Task: estimate the PBEsol on HSE06 geometries result for the Hf_Zr-Ge_Zr complex in baddeleyite (zirconium dioxide) (charge -1, spin 1/2, about C1 symmetry, nucleus: O with 1 Ge at 1.84 Å and 2 Zr at 2.10 to 2.18 Å, 1.84 Å from the atom with the most spin) (remark: this charge is never the stable one).
Answer: ¹⁷O hyperfine coupling (Axx + Ayy + Azz)/3 -57.2 MHz, electron–nuclear dipolar coupling constant T for ¹⁷O (A∥ = A_iso + 2T) -12.1 MHz, ¹⁷O nuclear quadrupole coupling e²Qq/h -4.42 MHz and site spin magnetisation (Voronoi-cell integration) 0.078 electrons

Q: What does PBEsol ΔSCF on r2SCAN geometries give for the Zn_Ga-B_Ga complex in gallium(III) nitride (charge -1, atom: N with 1 B at 1.59 Å, 2 Ga at 1.96 to 1.97 Å and 1 Zn at 2.08 Å, 1.6 Å from the defect) (remark: such values missed their lab check)?
A: The N 1s core-electron binding energy shift (ΔCEBE) relative to the pristine lattice is -0.61 eV.